Computed values

| formula | symmetry | system | theory | remark | result | observed |
|---|---|---|---|---|---|---|
| Co2Pd | P-3m1 | -3% biaxial strain in the (0001) plane, other dimensions held | LDA (VWN) | - | theoretical bandgap energy 0.0 eV | - |
| ZnSc₂O₄ spinel | - | - | GGA-PBEsol | - | electron effective mass 0.43 m_e | - |
| TaSnS3Se | - | sheet, +4% biaxial strain in its plane | PW91 | doubtful | WF 5.7 eV | - |
| ordered RuCl₁.₅Br₁.₅ | Amm2 | ε_[100] = +3%, uniaxial | rev-vdW-DF2 | - | D(E) averaged from about 0.2 eV below to about 0.2 eV above EF 0.795 states/eV per atom; total energy per atom referenced to zero strain 6.028 meV/atom; applied uniaxial stress (σ > 0 for tension) 2.602 GPa | - |
| In₂AgSn | P4/mmm | - | GGA-PBEsol | - | D(E) averaged from about 0.2 eV below to about 0.2 eV above EF 0.431 states/eV per atom; average Fermi velocity 7.980 10⁵ m/s | - |
| PbHgSSe | Pmm2 | - | GGA-PBE | - | volume per atom 28 A^3/atom | - |
| Zr₃N | R-3c | - | GGA-PBEsol | - | DOS at the Fermi level 0.825 states/eV per atom | - |
| ordered GaTe₀.₇₅S₀.₂₅ | P3m1 | (0001) biaxial strain, ε = -3% | MS2 | - | theoretical bandgap energy 0.7 eV | - |
| Ba₃ZrTi₂O₉ | P4mm | ε_[100] = +1%, uniaxial | rigid-ion Morse (force field) | - | volume per atom 14 A^3/atom | - |
| Zr₂FeBiTe₂ | P-4m2 | (001) biaxial strain, ε = +3% | GGA-PBEsol | doubtful | total energy per atom referenced to zero strain 16.95 meV/atom | - |
| Cu4O3 | I41/amd | +1.2% biaxial strain in the (001) plane | DFT-LDA | - | (001) out-of-plane strain -1.321 % | - |
| NaCl-type cadmium selenide | - | NaCl-type starting structure | PBE+D3(BJ) | - | compression modulus 69 GPa | bulk modulus 74 GPa (6-coordinate, high-pressure phase) |